formula & symmetry & theory & energy relative to the P4/nmm structure [meV/atom] \\
\hline
ZrS & P6$_{3}$mc & GGA-PBEsol & 428.8 \\